Task: estimate the HSE06 result for MgCd₅S₂Te₄ in P3m1 (at 6 GPa).
Answer: cell volume per atom 28.3 Å3/atom